Compound; Symmetry; System; Theory; Result
Fe2CsSe3; Cmcm, #63; (110) face, 7.4 Å thin film; PBEsol+DMFT; "largest lasting moment of a d shell in the paramagnet 1.026 μB; largest instantaneous moment of a d shell 2.053 μB; mass enhancement of the quasiparticles 2.537"
MoZrSi; Pnma, #62; -; PBEsol+DMFT; "largest lasting moment of a d shell in the paramagnet 0.086 μB; largest instantaneous moment of a d shell 1.734 μB; mass enhancement of the quasiparticles 1.060"
In6TiSc5; Immm, #71; (001) face, 13.3 Å thin film; PBEsol+DMFT; "largest lasting moment of a d shell in the paramagnet 1.248 μB; largest instantaneous moment of a d shell 1.925 μB"
Sc5FeZn4; P4/mmm; (110) surface, 6.8 Å film; PBEsol+DMFT; "largest lasting moment of a d shell in the paramagnet 0.803 μB; largest instantaneous moment of a d shell 1.894 μB; mass enhancement of the quasiparticles 1.175"
CuNb2CS2; P3m1, #156; -; PBEsol+DMFT; "largest lasting moment of a d shell in the paramagnet 0.070 μB; largest instantaneous moment of a d shell 1.675 μB"
PdGeSe4; P2/m; -; PBEsol+DMFT; "largest lasting moment of a d shell in the paramagnet 0.034 μB; largest instantaneous moment of a d shell 0.960 μB; mass enhancement of the quasiparticles 1.019"
ScTiCo8Au2; P-4m2; -; PBEsol+DMFT; "largest lasting moment of a d shell in the paramagnet 0.780 μB; largest instantaneous moment of a d shell 1.631 μB; mass enhancement of the quasiparticles 2.279"
AlCoFe; P3m1, #156; neutral vacancy on the iron sublattice (14-fold site), 36-site supercell; PBEsol+DMFT; "largest lasting moment of a d shell in the paramagnet 2.407 μB; largest instantaneous moment of a d shell 2.667 μB"